YScZn4 (space group C2/m, No. 12) was studied in PBEsol, where its ⟨d_NN⟩ (Zn site, 10-fold coordination) equals 2.849 Å.